{"formula": "Mn2FeGa", "sg": "F-43m", "xc": "PBEsol+SOC", "remark": "doubtful", "calculated band-gap energy [eV]": 0.00}
{"formula": "(110) SbScSe surface", "sg": "P4/nmm, No. 129", "case": "13.4 Å thick layer", "xc": "r2SCAN+rVV10", "remark": "doubtful", "surface formation energy [J/m²]": 0.63}
{"formula": "O7Sn2Sr3", "sg": "Cmcm, No. 63", "xc": "DFT (LDA)", "remark": "doubtful: it includes the strain energy of another functional's geometry", "formation energy from the elements [eV atom⁻¹]": -2.74}
{"formula": "CaFeGaO4", "sg": "Cmcm, No. 63", "case": "neutral oxygen vacancy (4-fold site), 28-atom supercell", "xc": "DSH", "remark": "doubtful", "calculated largest gap near EF [eV]": 2.446}
{"formula": "Ag4Al7", "sg": "P1", "case": "neutral N interstitial, 33-atom cell, Al-rich", "xc": "DFT-HSE06", "remark": "doubtful: it includes the strain energy of another functional's geometry", "ΔEf [eV]": -0.44}
{"formula": "(001) Au2Nb surface", "sg": "I4/mmm, No. 139", "case": "12.1 Å thick layer", "xc": "HISS", "remark": "doubtful: it includes the strain energy of another functional's geometry", "surface formation energy [J/m²]": 1.17}
{"formula": "As2Bi3Ca3PS2Se", "sg": "P1, No. 1", "xc": "DFT-PBEsol", "remark": "doubtful", "static dielectric constant ε0": 32.0}
{"formula": "TiIrRhGa", "sg": "I-4m2", "case": "neutral Rh-on-Ti antisite, 32-atom cell", "xc": "DFT-HSE06", "electronic density of states near the Fermi level (within about 0.4 eV) [states/eV per atom]": 0.235}
{"formula": "CaGaNi2", "sg": "C2/m, No. 12", "case": "sodium atom occupying a calcium lattice site (20-fold site), 1 out of 9", "xc": "BEEF-vdW", "remark": "doubtful: it includes the strain energy of another functional's geometry", "substitution energy E_sub [eV]": 1.01}
{"formula": "Cd5PbS3Se3", "sg": "Cm, No. 8", "case": "neutral selenium vacancy (site 3 of 3), 36-atom supercell", "xc": "DFT-HSE06", "average displacement of first-nearest-neighbor atoms away from the defect site [Å]": -0.283, "largest atomic shift in the host crystal [Å]": 0.729}
{"formula": "Hf3AlN", "sg": "Cmcm", "case": "Ca substituting for Hf (14-fold site), 8.33% Ca", "xc": "DFT-r2SCAN", "electronic density of states near the Fermi level (within about 0.4 eV) [states/eV per atom]": 0.466}
{"formula": "(11-20) N4Ti2VZr surface", "sg": "R-3m, No. 166", "case": "7.5 Å thick layer", "xc": "DFT-r2SCAN", "electronic density of states near the Fermi level (within about 0.2 eV) [states/eV per atom]": 0.564}
{"formula": "(11-20) Co4Ga3Mg surface", "sg": "R-3m, No. 166", "case": "4.0 Å thick layer", "xc": "HISS", "magnetization M [μB/atom]": 0.98}
{"formula": "CrGa3Rh4", "sg": "R-3m, No. 166", "case": "neutral rhodium vacancy (14-fold site), 32-atom supercell, elemental reference states", "xc": "vdW-DF2", "remark": "doubtful: it includes the strain energy of another functional's geometry", "ΔEf [eV]": 0.43}
{"formula": "CoFe2O9Sr3", "sg": "P-3m1, No. 164", "case": "calcium atom occupying a strontium lattice site (site 2 of 2), 1 out of 9", "xc": "DFT-PBEsol", "electronic density of states near the Fermi level (within about 0.4 eV) [states/eV per atom]": 0.317, "spin polarization near the Fermi level [%]": -52.75, "net spin magnetic moment per cell [Bohr magnetons]": 27.49, "maximum spin magnetic moment on a single atom [Bohr magnetons]": 2.521}
{"formula": "Fe3GaNi4", "sg": "I4/mmm, No. 139", "xc": "DFT-r2SCAN", "electronic density of states near the Fermi level (within about 0.4 eV) [states/eV per atom]": 0.592, "spin polarization near the Fermi level [%]": -48.61, "maximum spin magnetic moment on a single atom [Bohr magnetons]": 3.034}